Simulation summary

We ran optB88-vdW//rev-vdW-DF2 on CHCHC on Ru(0001) with 11.8 preadsorbed O atoms per nm² (cell cross-section 1.02 nm^2) (remark: the same calculation in rev-vdW-DF2 missed its lab check on clean surfaces; the layer rearranges into a higher form than its reference, and a lower one may exist) and found that its formation energy ΔE_f with respect to gaseous CH4 and H2 is 4.52 eV and its adsorption energy relative to that on the clean surface (positive = destabilized) is 1.83 eV.
We ran HSE06 ΔSCF on r²SCAN geometries on Br on O's site in wurtzite ZnO (P63mc) (charge +1, atom: Zn with 3 O at 1.92 to 1.93 Å and 1 Br at 2.46 Å, 2.5 Å from the defect) (remark: such values missed their lab check, which had only other elements) and found that its Zn 2p core-level shift relative to the perfect crystal is 0.96 eV.